First-principles data

Task: estimate the GGA-PBEsol result for Al$_4$PAs$_3$ (Pm).
Answer: formation energy per atom -0.46 eV atom⁻¹

Q: What does r²SCAN give for Sn$_3$GeSi (R3m)?
A: The formation energy per atom is 0.09 eV atom⁻¹.